Within HSEsol, Al5P2Sb3 (I-4m2) is found to have a calculated band gap of 1.26 eV.
Within GW (G0W0 from HSE06), Tl2SeSO5 (P1) is found to have a calculated band gap of 5.33 eV.